First-principles data

## V_Sc on Sc-terminated C15-Al₂Sc(100), ideal cut, lowest-energy termination
GGA-PBEsol results
remark: not checked against measurements; uses lower magnetic states in which it wasn't relaxed; this ideal face wouldn't be stable in equilibrium
effective formation energy for the stoichiometric composition of the bulk at 300 °C, relative to that bulk: -0.13 eV

## Si adatom on TiSi(100) (FeB prototype, Si-terminated), ideal cut, lowest-energy termination
RPBE results
remark: not checked against measurements; uses lower magnetic states in which it wasn't relaxed; this ideal face wouldn't be stable in equilibrium
effective formation energy for the stoichiometric composition of the bulk at 300 °C, relative to that bulk: -0.13 eV

## Ir adatom on a MnP-type IrSi(010) surface terminated by both Ir and Si atoms, ideal cut
r²SCAN results
remark: not checked against measurements; the perfect crystal would probably distort at 0 K; may include the magnetism of the slab's underside; uses lower magnetic states in which it wasn't relaxed; this ideal face wouldn't be stable in equilibrium; the crystal distorts easily, so it may depend on the cell; may not be converged with the cell's size
effective formation energy for the stoichiometric composition of the bulk at 300 °C, relative to that bulk: -0.01 eV

## Cu vacancy on Al-terminated C2/m CuAl(110), ideal cut, lowest-energy termination, cell with β = 125°
GGA-PBEsol results
remark: not checked against measurements; its lowest form is Al vacancy plus Al on Cu's site; a lower form of the defect may exist; may depend on the cell's size; this ideal face wouldn't be stable in equilibrium
effective formation energy for the stoichiometric composition of the bulk at 300 °C, relative to that bulk: -0.20 eV